DFT results

Task: estimate the harmonic transition-state theory on optB88-vdW//rev-vdW-DF2 result for the dissociation of SiBr4* into SiBr3* and Br* on Si-terminated hexagonal MoSi2(10-11) (remark: the same calculation in rev-vdW-DF2 missed its lab check on barriers; the surface itself rearranges).
Answer: log₁₀ of the forward rate constant kf (s⁻¹) at 200 °C 7.2, log₁₀ of the forward rate constant kf (s⁻¹) at 300 °C 8.2, log₁₀ of the forward rate constant kf (s⁻¹) at 400 °C 9.0, log10 of the reverse rate constant in s⁻¹ at 300 °C, per site at unit coverages -0.8 and log10 of the reactive sticking coefficient at 300 °C -3.0

Q: What does r2SCAN+rVV10//rev-vdW-DF2 give for MoH(CO)3 on Mo(110) (remark: the same calculation in rev-vdW-DF2 missed its lab check)?
A: The formation energy relative to Mo(s), CH4(g), H2O(g) and H2(g) is 2.54 eV.

Task: estimate the HSE06 + one-dimensional multiphonon theory result for a Hg-for-Ga substitution (HgGa) in indium gallium zinc oxide (InGaZnO4) (P2/m) (cation-ordered structure, total magnetic moment 1 μB for q = 0 and 0 μB for q = -1) (remark: from an extrapolated curve; other routes probably dominate; such values missed their lab check badly, and real capture can be far faster).
Answer: direct non-radiative multiphonon capture cross-section for holes at room temperature, defect initially in charge state -1 2.1e-17 cm², direct non-radiative multiphonon capture cross-section for holes at 150 K, defect initially in charge state -1 2.6e-17 cm², direct non-radiative multiphonon capture cross-section for holes at 450 K, defect initially in charge state -1 1.9e-17 cm², hole capture coefficient Cp at room temperature by direct multiphonon capture, initial charge state -1 1.7e-10 cm³/s and activation energy of the hole capture cross section near 300 K for charge state -1 0.00 eV

Task: estimate the rev-vdW-DF2 result for gaseous Mo(C5Me5)(NtBu)Cl2 (from the crystal with space group P212121, 4 formula units per primitive cell).
Answer: dipole moment μ 5.79 D, average Mo–Cl bond length 2.353 angstrom, average Mo–N bond length 1.730 angstrom and average Mo–C bond length 2.403 angstrom